NbTaCsS₄ (space group Pm, #6) | r2SCAN | D_calc 5.13 g/cm3 | E_compound − E_competing phases -14 meV atom⁻¹ | cohesive energy (E_coh) 5.29 eV/atom | DOS(EF) 0.35 per eV per atom